First-principles data

Calculations on the (131) surface plane of PtCeSi$_2$ (No. 63) with r2SCAN meta-GGA yield a workfunction of 3.89 eV.